Computed values

optB88-vdW//r²SCAN+rVV10 predicts that HfI4 adsorbed on a full inhibitor layer of butanal (bound by butanal → C4H8O*; 0.9 per nm²) on amorphous Si$_3$N$_4$ with 4.3×10¹⁴ cm⁻² NH$_2$ and 4.3×10¹⁴ cm⁻² NH (1.16 nm² supercell) (remark: not checked against measurements; one patch of a glass that a learned potential made; the slab has a lower form) has a ΔE$_{ads}$ for the molecularly adsorbed state (negative = stable) of -1.73 eV.